Calculated properties

SeO2 (space group Pmc21), -1.5% biaxial strain in the (100) plane
functional: r2SCAN+D4
onset of strong absorption (10 per μm): 4.593 eV
reflectance at 589 nm: 12.62 %
refractive index at 589 nm: 2.102
extinction coefficient at 589 nm: 0.000
refractive index at 193 nm: 2.221
extinction coefficient at 193 nm: 1.240
measured: unstrained SeO2 (P42/mbc): refractive index = 1.76 (at 589 nm)

orthorhombic C₆H₆N₂O₂ (space group Pna2₁), P = 2 GPa
functional: r2SCAN+D3(BJ)
calculated smallest direct gap: 2.885 eV

orthorhombic MgFeIr (space group Imma), 90° spiral magnetic order
functional: PBEsol
density of states within about 0.4 eV of the Fermi level: 0.929 states/eV per atom
largest spin moment on one atom: 2.123 μB
energy relative to the parallel start: 31.10 meV per Fe atom

ZrTa6C7 (space group C2/m), +2% biaxial strain in the (001) plane
functional: WC
calculated band gap: 0.0 eV